Computed values

| crystal | space group | method | magnetic moment per atom [μ_B/atom] |
|---|---|---|---|
| tetragonal Cs2RbAgGe9 | No. 75 | r2SCAN meta-GGA | 0.00 |
| trigonal V6C5 | - | r2SCAN meta-GGA | 0.00 |
| Y3Pa4C10 | I4/mmm | r2SCAN meta-GGA | 0.00 |
| eta-Ti4Fe2O | - | r2SCAN meta-GGA | 0.20 |